First-principles data

PtInAl (R-3m)
functional: r2SCAN meta-GGA
magnetic moment per atom: 0.00 Bohr magnetons per atom

Mo (molybdenum) (P6_3/mmc, no. 194)
functional: r2SCAN meta-GGA
magnetic moment per atom: 0.00 Bohr magnetons per atom

Ga5PdCa3 (P-62m, no. 189)
functional: r2SCAN meta-GGA
magnetic moment per atom: 0.00 Bohr magnetons per atom

GaPBr4Cl4 (I-4, no. 82)
functional: r2SCAN+D4
magnetic moment per atom: 0.00 Bohr magnetons per atom